At the r2SCAN level, Pt2Si3C3Sn2 (P3m1) ((11-20) plane strained biaxially by +2.4%) shows a density of states within about 0.2 eV of the Fermi level of 0.279 states/eV per atom. At the LDA level, HfV2TaN4 (P3m1) shows a density of states within about 0.4 eV of the Fermi level of 0.403 states/eV per atom. At the WC level, 4H-SiC (P63mc) (+2% biaxial strain in the (11-20) plane) shows a calculated band gap of 1.90 eV. As measured, unstrained SiC (4H, P63mc) has a band gap of 3.26 eV (indirect). At the PBEsol level, Re3Mn3In2C2 (P-4m2) (biaxially strained by -4.5% in the (001) plane, cell otherwise fixed) (remark: not the ground state) shows a magnetic moment of 0.52 μB/atom. At the SevenNet-0 (machine-learned potential) level, Ba2ZrRuO6 (Fm-3m) shows a shear modulus (Hill average) of 69.62 GPa, a Young's modulus (Hill average) of 182.0 GPa, a Poisson's ratio (Hill average) of 0.307, a longitudinal speed of sound in a polycrystal of 6.190 km/s, a transverse speed of sound in a polycrystal of 3.266 km/s and an elastic Debye temperature of 447.6 K. According to PBE, PbCaHf2O6 (P4/mmm) (at 6 gigapascals) has a calculated band gap of 3.25 eV. According to r2SCAN, GaInBN3 (P3m1) has a calculated smallest direct gap of 1.127 eV. According to PBE, Heusler Ni2MnGe has a volume of 12.2 Å³/atom. According to PBEsol, AgInP2C2 (P-3m1) (at 3 gigapascals) has a density of states within about 0.2 eV of the Fermi level of 0.206 states/eV per atom. According to r2SCAN, Ge5Si (P3m1) has a calculated band gap of 0.64 eV. According to SCAN, TiHf2NbO8 (P2) has a largest spin moment on one atom of 0.506 μB. According to PBE, a sheet of CdBr2 (on the lattice of CdCl2) has a mean distance to the nearest neighbour of 2.793 Å, a height between the outermost atoms of 3.301 Å and a mean distance from the Br site to its 3 nearest neighbours of 2.793 Å. At the MACE-MPA-0 (machine-learned potential) level, TaNb5N6 (C2/m) shows a formation energy of -1.01 eV/atom. At the HSE06@PBE level, ordered In0.25Ga0.75Se0.5S0.5 (P3m1) ((10-10) plane strained biaxially by +1.2%) shows a calculated band gap of 1.46 eV. According to PBE, CePbGa2O6 (R32) (-0.75% axial strain in the [0001] direction) has a mean transverse strain of 0.158 %. According to PBEsol, a sheet of Cr2Te2P (remark: not the ground state) has a formation energy of -0.22 eV/atom.